DFT results

the reaction SiI* → I* + Si* on Si/Ti-terminated C54-TiSi2(131) (axes a < b < c) / r2SCAN+rVV10//rev-vdW-DF2 (remark: the same calculation in rev-vdW-DF2 missed its lab check; no saddle was found on the path; the top lies below the separated reactants or products) / E$_{max}$(proposed path) − E(adsorbed reactant): -0.01 eV
AlHMe2 adsorbed on bare monoclinic HfO2(-111), coverage 0.76 per nm², intact / r2SCAN+rVV10 / energy cost of deforming the surface to its adsorbed geometry: 0.74 eV / E(adsorbate in adsorbed geometry) − E(relaxed free adsorbate): 0.79 eV / interaction energy of the deformed adsorbate and surface: -4.33 eV / non-local van der Waals contribution to the adsorption energy: -0.34 eV
zinc-blende gallium(III) arsenide [F-43m], S–O complex (S$_{\mathrm{As}}$–O$_{\mathrm{As}}$), charge +1, spin 1/2, about Cs symmetry, nucleus: As with 4 Ga at 2.43 to 2.46 Å, 6.19 Å from the atom with the most spin / DFT-HSE06 (remark: this charge is never the stable one; the isotropic part lacks core polarization; in a test radical the isotropic part was over 25% off the all-electron value) / principal HFCC A(⁷⁵As), smallest in magnitude: 11.7 MHz / ⁷⁵As principal hyperfine coupling constant of intermediate magnitude: 12.2 MHz / ⁷⁵As A-tensor principal value A$_3$ (ordered by increasing magnitude): 25.2 MHz
Sc/P co-substituted Pca2₁ Hf$_{0.5}$Zr$_{0.5}$O$_2$ (Sc on 9.38% of cation sites, P on 9.38% of cation sites), stress-free, one quasi-random Hf13Zr13Sc3P3O64 cell, single domain, axis 1 the long one and 3 along the polarization as counted from fluorite / DFT (LDA) (remark: not checked against measurements) / d$_{33}$: 0.6 pm/V / d$_{31}$: -1.3 pm/V / d$_{32}$: -3.3 pm/V / d$_{15}$: 0.5 pm/V / d$_{24}$: 11.6 pm/V / d33,f (clamped film, along c): -1.19 pm/V
low-density non-crystalline InGaZnO$_4$ (mass density 5.24 g/cm³), Zn atom (neighbours O at 1.95, 1.99 and 2.03 Å; H at 1.65 Å; nearest metal Ga at 2.74 Å; 1.65 Å from the defect) at an O vacancy with one H 2.1 Å away (charge -1; as H on metal; the missing O was bonded to 2 Ga and 1 Zn; the metals nearest to the vacant site are Ga at 1.4 Å, Ga at 1.4 Å, Zn at 1.9 Å, Ga at 3.8 Å and In at 3.8 Å) / HSE06 on r2SCAN geometries (remark: such values missed their lab check; a learned potential made the glass; metals trap two of the electrons, and in HSE06 such forms are almost never as stable as charge +1) / zinc-67 quadrupolar coupling C_Q: 16.6 MHz / asymmetry parameter of the nuclear quadrupole interaction: 0.83
HfSiO4 [I41/amd], Si on Hf's site next to a vacancy of Hf, charge -1, spin 1/2, about C1 symmetry, nucleus: Hf with 8 O at 2.10 to 2.26 Å, 4.55 Å from the atom with the most spin / r2SCAN on HSE06 geometries / net spin within the atom's Voronoi cell: -0.001 electrons
Sn-O bond breaking by H$_3$PO$_4$(aq) in SnO$_2$ modeled as a Sn(OH)$_3$-OSn(OH)$_3$ cluster, 3 further explicit waters, etchant at 1 mol/L, a path on which the metal first binds the new group / ωB97M-V/SMD//B3LYP-D4 (remark: this method missed its lab check; the vibrations don't confirm a saddle; includes the metal's uptake of water; the metal may hold too few waters; forms with a further bridge, which can be much lower, were left out) / Gibbs free energy of the first transition state (Sn-O bond formation and H transfer) relative to the separated reactants at 25 °C: -67.4 kJ/mol
perovskite SrTiO3 with 2 Ba for Sr and 2 Zr for Ti in 8 formula units, one quasi-random cell, stress-free, space group Cc, pseudocubic axes a ≤ b ≤ c / DFT (LDA) (remark: the same calculation in PBEsol on the r2SCAN+rVV10 structure missed its lab check) / optical dielectric constant along the a axis: 5.72 / ε$_∞$ along b: 5.72 / electronic (ion-clamped) permittivity along c: 5.52
HfZrO$_4$ (hafnium zirconate) [Pc], Mg–C complex (Mg$_{\mathrm{Hf}}$–C$_{\mathrm{O}}$), polar orthorhombic phase, Hf and Zr in alternate (001) planes, charge -1, spin 1/2, on the O site with 2 Hf and 1 Zr at a mean 2.11 Å, about C1 symmetry, nucleus: O with 2 Zr at 2.10 to 2.21 Å, 1 Mg at 2.17 Å and 1 Hf at 2.18 Å, 2.75 Å from the atom with the most spin / DD-PBE0 on HSE06 geometries / isotropic hyperfine parameter a for ¹⁷O: -20.4 MHz / ¹⁷O anisotropic hfi parameter (A∥ − a)/2: -5.88 MHz / e²qQ/h for ¹⁷O: 1.42 MHz / net spin within the atom's Voronoi cell: 0.042 electrons
wurtzite GaN [P63mc], Cd on Ga's site next to P on N's site, charge 0, spin 1/2, about Cs symmetry, nucleus: Cd with 3 N at 2.12 to 2.13 Å and 1 P at 2.42 Å, part of the defect, 2.42 Å from the atom with the most spin / PBEsol on HSE06 geometries / net spin within the atom's Voronoi cell: 0.092 electrons
Ag(111) (clean), band of the symmetric C-H stretch of CH3 bonded to N (2 modes per cell) at the reacting site after the step SiMe3(NMe2) → SiMe3* + NMe2*, 1.2 nm² cell / r2SCAN+rVV10 (remark: the product may have lower forms) / mean length of the bonds involved in the stretch: 1.102 Å / Cartesian spring constant between the bonded atoms along the internuclear axis: 26.8 eV/Å²
amorphous In-Zn-O with In:Zn = 1:5, O atom (neighbours Zn at 1.90 Å (which has 3 O), Zn at 1.92 Å (3 O), Zn at 1.98 Å (4 O), Zn at 2.01 Å (4 O); 3.5 Å from the defect) at an O vacancy holding one H (charge +1; as H on metal; the missing O was bonded to 1 In and 3 Zn; nearest metals In at 2.0 Å, Zn at 2.1 Å, Zn at 2.3 Å, Zn at 3.1 Å and Zn at 3.2 Å) / LAK ΔSCF on r2SCAN geometries (remark: not checked against measurements; a learned potential made the glass; without the cell's charged background, about 0.2 eV higher per unit of positive charge) / E$_B$(O 1s) − ⟨E$_B$(O 1s, defect-free film)⟩: 0.60 eV
amorphous In-Ga-Zn-O (In:Ga:Zn = 5:1:6), O atom (neighbours Zn at 2.01 Å (which has 4 O), In at 2.09 Å (4 O), In at 2.24 Å (5 O), In at 2.28 Å (6 O); 2.61 Å from the defect) at an O vacancy (charge 0; the missing O was bonded to 3 In and 1 Zn; nearest metals Zn at 1.6 Å, In at 2.1 Å, In at 2.3 Å, In at 2.8 Å and In at 2.9 Å) / LAK with a full core hole on r2SCAN geometries (remark: such values missed their lab check; a learned potential made the glass) / chemical shift of the O K absorption edge onset vs. the same atom with the defect absent: -0.39 eV / ΔE$_{centroid}$ (O K-edge XAS, relative to the same atom without the defect): -0.18 eV
gas-phase reaction Cr(CO)5(NCMe) → Cr(CO)4(NCMe) + CO, NCMe: acetonitrile / ωB97M-V//PBE0-D3(BJ) (remark: this method missed its lab check) / reaction Gibbs free energy at 700 K and 1 bar: 25 kJ/mol
aqueous Si-C bond scission in Si(OSiH$_3$)(OH)$_2$-CH$_3$ (low-k OSG cluster model) by 2 HF, 3 further explicit waters, etchant at 1 mol/L, its parts already together, associative path / ωB97M-V/C-PCM//B3LYP-D4 (remark: this method missed its lab check; the change with temperature is unreliable) / log10 of the Eyring rate constant per bond (s⁻¹) at 80 °C and 1 M preassociated etchant: -15.6
w-aluminium nitride, S–Ge complex (S$_{\mathrm{N}}$–Ge$_{\mathrm{Al}}$), charge +1, spin 1/2, about Cs symmetry, nucleus: Al with 4 N at 1.89 to 1.90 Å, 3.33 Å from the atom with the most spin / r2SCAN on HSE06 geometries (remark: this charge is never the stable one) / ²⁷Al C$_Q$: 1.30 MHz / net spin within the atom's Voronoi cell: 0.014 electrons
short-circuited Mo(110)/wurtzite Al$_{0.67}$Sc$_{0.33}$N(0001)/Mo(110) capacitor, 8 cation planes thick, ordered alloy with zigzag chains of the rarer cation, bcc Mo strained to fit the film, abrupt single-domain model, with Al in place of the metal of the electrode's first plane at its top interface, polarized away from the top interface / LDA on r2SCAN+rVV10 geometries (remark: the same calculation in HSE06 missed its lab check; an electrode reconstructed) / electron SBH at the interface on the tail side of the polarization vector: 0.47 eV / conduction-band offset from the electrode Fermi level (P toward the interface): 1.16 eV / hole injection barrier at the electrode from which the polarization points away: 2.41 eV / hole SBH at the interface on the head side of the polarization vector: 1.72 eV
one F atom on free-standing graphene with a single C vacancy whose 3 rim atoms are replaced by N / RPBE-D3(0) on r2SCAN+rVV10 geometries (remark: r2SCAN+rVV10 missed the one such barrier measured; the atom probably desorbs more easily than it passes; partly strain, at r2SCAN+rVV10's lattice constant) / E$_a$ for sheet penetration from the landing site: 4.07 eV / through-sheet barrier measured from the most strongly bound site: 4.07 eV
diamond (carbon), C–Al complex (C$_{\mathrm{i}}$–Al$_{\mathrm{C}}$), charge -2, Cs symmetry, local vibrational mode: the 2nd highest of 5 found about its light atoms / DFT-r2SCAN (remark: the defect has a further local mode, which wasn't calculated) / harmonic vibrational wavenumber: 1610 cm-1 / harmonic LVM frequency (defect carbon as ¹³C instead of ¹²C): 1577 cm-1
(2×1) dimer reconstruction of silicon (100) bearing one chemisorbed hydrogen atom on each dimer atom, reaction Si-H* + Ti(C5Me5)(OMe)3 → Si-Ti(C5Me5)(OMe)2* + MeOH (ligand exchange on a hydrogen-ended surface), 1.18 nm² cell / r2SCAN+rVV10 (remark: the saddle may be that of another motion; so low a frequency is only rough) / lower bound on the magnitude of the unstable-mode frequency at the transition state: 35 cm-1
reaction SiCl* → Cl* + Si* on Ru/Si-terminated CsCl-type RuSi(110) precovered with 6.2 P per nm², 0.97 nm² cell / rev-vdW-DF2 (remark: this method missed its lab check on clean surfaces' barriers; the surface itself rearranges; the barrier may be too high, as the path starts above the reactants' lowest state) / E$_{TS}$ − E(separately adsorbed products): 0.05 eV
unmodified iridium (111), ordered monolayer of the thiol C6H5F9S (R-SH → RS* + ½ H2, R = 1H,1H,2H,2H-perfluorohexyl) / rev-vdW-DF2 (remark: this kind of calculation missed its lab check) / most favourable monolayer density in terms of energy per molecule (of 2.24, 2.62 and 3.14): 2.62 molecules/nm²
atomic P on the Al-terminated Al3Ti(110) surface, 1.4 P atoms/nm², most stable site / rev-vdW-DF2 (remark: this method missed its lab check on pure metals) / energy of adsorption per phosphorus atom from PH$_3$ gas with 3/2 H$_2$ gas given off (negative for an exothermic process): -1.05 eV
bare Si0.5Ge0.5(100), with buckled dimers (p(2×2)), surface Ge atom (bonded to 2 Si and Ge, and to Zr of the adsorbate; 0.2 Å below the adsorbate-free surface's top heavy atom; one of 2 alike) beside intact adsorbed ZrCl4, coverage 0.82 per nm² / r2SCAN+rVV10 (remark: one random arrangement of the alloy) / smallest bond length d(Ge–Si): 2.45 Å / longest Ge–Si bond length: 2.47 Å / Ge-Ge bond distance: 2.50 Å / Ge–Zr bond length to the adsorbate: 2.97 Å